DFT results

When an O atom (bonded to 2 In and 1 Ga at 1.82 to 2.29 Å) in a-InGaO (In:Ga = 1:1) (defect-free, quenched sample 8) is calculated with HSE06 on r2SCAN geometries (remark: such values missed their lab check; a learned potential made the glass), the ¹⁷O quadrupolar coupling constant C_Q is 4.69 MHz.
When an O atom (bonded to 4 In; 3.96 Å from the defect) at interstitial H (charge +1; as a hydroxyl; nearest metals Ga at 2.5 Å, In at 2.6 Å, In at 2.9 Å, In at 3.0 Å and In at 3.1 Å) in a-InGaO (In:Ga = 3:1) is calculated with r2SCAN (remark: such values missed their lab check; a learned potential made the glass), the ¹⁷O quadrupolar coupling constant C_Q is 2.47 MHz and the EFG asymmetry parameter η is 0.83.
When an O atom (neighbours Ga at 1.86 Å (which has 5 O), Zn at 1.87 Å (4 O), Zn at 1.91 Å (4 O); 2.98 Å from the defect) at an O vacancy (charge +2; the missing O was bonded to 1 Ga and 3 Zn; nearest metals Zn at 1.7 Å, Ga at 2.3 Å, Ga at 2.6 Å, Zn at 2.8 Å and Zn at 2.8 Å) in amorphous In-Ga-Zn oxide (In:Ga:Zn = 1:3:6) is calculated with HSE06 on r2SCAN geometries (remark: such values missed their lab check; a learned potential made the glass; includes a lasting rearrangement of the glass), the ¹⁷O quadrupolar coupling constant C_Q is 5.47 MHz and the EFG asymmetry parameter η is 0.50.
When an O atom (bonded to 4 In; to 3 In and 1 Zn without the defect; 3.12 Å from the defect) at interstitial H (charge -1; as H on metal; nearest metals Zn at 1.7 Å, In at 1.9 Å, In at 2.7 Å, In at 3.1 Å and In at 3.2 Å) in amorphous In-Zn oxide (In:Zn = 2:1) is calculated with HSE06 on r2SCAN geometries (remark: such values missed their lab check; a learned potential made the glass; usually not the lowest form at this charge), the ¹⁷O quadrupolar coupling constant C_Q is -2.81 MHz.
We ran HSE06 on r2SCAN geometries on an O atom (bonded to 2 In and 1 Ga; 3.48 Å from the defect) at an O vacancy with one H 4.1 Å away (charge -1; as H on metal; the missing O was bonded to 2 Ga and 1 Zn; the metals nearest to the vacant site are In at 2.0 Å, In at 2.1 Å, In at 2.4 Å, Ga at 2.8 Å and Ga at 3.5 Å) in amorphous InGaZnO4 (remark: such values missed their lab check; a learned potential made the glass; it may ionize in a larger cell; metals trap two of the electrons, and in HSE06 such forms are almost never as stable as charge +1) and found that its ¹⁷O quadrupolar coupling constant C_Q is 5.27 MHz.
We ran r2SCAN on an O atom (bonded to 1 In and 3 Zn; 3.58 Å from the defect) at interstitial H (charge -1; as a hydroxyl; nearest metals Zn at 2.5 Å, Zn at 2.7 Å, In at 2.8 Å, Zn at 2.8 Å and In at 3.1 Å) in a-InZnO (In:Zn = 1:2) (remark: such values missed their lab check; a learned potential made the glass; it may ionize in a larger cell; metals trap two of the electrons, and in HSE06 such forms are almost never as stable as charge +1; includes a lasting rearrangement of the glass) and found that its ¹⁷O quadrupolar coupling constant C_Q is 0.93 MHz and its EFG asymmetry parameter η is 0.88.
We ran HSE06 on r2SCAN geometries on an O atom (bonded to 4 In; 2.60 Å from the defect) at interstitial H (charge +1; as a hydroxyl; nearest metals Ga at 2.4 Å, In at 2.6 Å, In at 2.8 Å, In at 2.9 Å and Zn at 3.2 Å) in amorphous In-Ga-Zn oxide (In:Ga:Zn = 10:1:1) (remark: such values missed their lab check; a learned potential made the glass; includes a lasting rearrangement of the glass) and found that its ¹⁷O quadrupolar coupling constant C_Q is -1.43 MHz.
We ran LAK on r2SCAN geometries on an O atom (bonded to 3 Ga; 2.36 Å from the defect) at an O vacancy (charge +2; the missing O was bonded to 3 Ga and 1 Zn; nearest metals Zn at 2.3 Å, Ga at 2.4 Å, Ga at 2.5 Å, Ga at 2.6 Å and Ga at 3.2 Å) in a-GaZnO (Ga:Zn = 5:1) (remark: such values missed their lab check; a learned potential made the glass; includes a lasting rearrangement of the glass) and found that its ¹⁷O quadrupolar coupling constant C_Q is 4.62 MHz.
When an O atom (bonded to 3 Ga; 3.87 Å from the defect) at interstitial H (charge -1; as a hydroxyl; nearest metals Ga at 2.4 Å, Ga at 2.4 Å, Ga at 2.6 Å, Ga at 2.6 Å and Ga at 2.6 Å) in amorphous Ga$_{2}$O$_{3}$ is calculated with HSE06 on r2SCAN geometries (remark: such values missed their lab check; a learned potential made the glass; metals trap two of the electrons; includes a lasting rearrangement of the glass), the ¹⁷O quadrupolar coupling constant C_Q is 6.22 MHz.
We ran LAK on r2SCAN geometries on an O atom (bonded to 1 In and 2 Ga; 2.87 Å from the defect) at an O vacancy (charge 0; the missing O was bonded to 3 Ga; nearest metals Ga at 1.5 Å, Ga at 1.5 Å, Ga at 2.4 Å, Ga at 3.0 Å and Ga at 3.0 Å) in amorphous In-Ga oxide (In:Ga = 1:2) (remark: such values missed their lab check; a learned potential made the glass) and found that its ¹⁷O quadrupolar coupling constant C_Q is 4.80 MHz.
When an O atom (bonded to 3 In and 1 Zn at 2.19 to 2.27 Å) in amorphous indium gallium zinc oxide with an atomic ratio of In:Ga:Zn = 5:1:6 (defect-free, quenched sample 7) is calculated with r2SCAN (remark: such values missed their lab check; a learned potential made the glass), the ¹⁷O quadrupolar coupling constant C_Q is 2.96 MHz and the EFG asymmetry parameter η is 0.33.
We ran LAK on r2SCAN geometries on an O atom (bonded to 4 Zn; 3.15 Å from the defect) at an O vacancy holding one H (charge +1; as H on metal; the missing O was bonded to 4 Zn; nearest metals Zn at 1.9 Å, Zn at 2.0 Å, Zn at 2.2 Å, Zn at 2.3 Å and Zn at 2.7 Å) in a-InZnO (In:Zn = 1:5) (remark: such values missed their lab check; a learned potential made the glass) and found that its ¹⁷O quadrupolar coupling constant C_Q is 2.98 MHz.